First-principles data

When a surface Mo atom (bonded to O, H and 10 Mo; 1.2 Å below the adsorbate-free surface's top heavy atom; one of 2 alike) beside adsorbed atomic H on half-monolayer (2×1) phase of O in triply coordinated sites on Mo(110) (0.89 nm⁻² coverage) is calculated with PBEsol ΔSCF on r²SCAN+rVV10 geometries, the Mo 3d5/2 core-level binding energy (CLBE, Fermi-level reference, aligned to one measured peak) is 228.00 eV and the ΔBE(Mo 3d5/2) vs. the substrate peak is 0.11 eV.